DFT-PBEsol predicts that Ta₂ZrC (Cmmm) has a softest optical mode frequency at q = 0 (negative if unstable) of 111.4 1/cm.
DFT-PBEsol gives Fe₃Si₄ (C2/m) a softest optical mode frequency at q = 0 (negative if unstable) of 110.3 1/cm.
DFT-PBEsol gives Cu₄NiPt₄ (I4/mmm) a softest optical mode frequency at q = 0 (negative if unstable) of 77.22 1/cm.
SevenNet-l3i5 (machine-learned potential) gives Ir₂Ba (P4₃32) a softest optical mode frequency at q = 0 (negative if unstable) of 49.21 1/cm.
DFT-PBEsol predicts that Ca₂SrBaSb₂O (I4mm) has a softest optical mode frequency at q = 0 (negative if unstable) of 64.17 1/cm.
MACE-MPA-0+D3(BJ) (machine-learned potential) gives SrCa2O3 (P-3m1) a softest optical mode frequency at q = 0 (negative if unstable) of 121.0 1/cm.
MACE-MPA-0 (machine-learned potential) gives Sc4IrCoNi2 (R-3m) a softest optical mode frequency at q = 0 (negative if unstable) of 96.36 1/cm.
DFT-PBEsol gives AlTi₈Sb₂ (C2/m) a softest optical mode frequency at q = 0 (negative if unstable) of 92.37 1/cm.
DFT-PBEsol gives Ag₂GeS₃ (P2₁/c) a softest optical mode frequency at q = 0 (negative if unstable) of 23.81 1/cm.
PET-MAD-S 1.6 (machine-learned potential) predicts that MoGeO₂ (R3̄m) has a softest optical mode frequency at q = 0 (negative if unstable) of 94.26 1/cm.
DFT (LDA) predicts that ZnNi₂V (P4/mmm) has a softest optical mode frequency at q = 0 (negative if unstable) of 154.9 1/cm.
DFT-PBEsol gives PdSc₃Ge₃ (C2/m) a softest optical mode frequency at q = 0 (negative if unstable) of 71.72 1/cm.